Simulation summary

Boltzmann equation in r2SCAN+U predicts that double perovskite Ba2NiMoO6 (remark: without scattering by spins) has a r2SCAN+U Boltzmann-transport phonon thermal conductivity anisotropy factor (highest/lowest direction) at T = 300 K of 1.00, a κ_lat along the lowest-conductivity axis (T = 300 K, BTE, r²SCAN+U) of 6.60 W/mK and a r2SCAN+U direction-averaged lattice thermal conductivity κ_L at 300 K of 6.60 W/mK.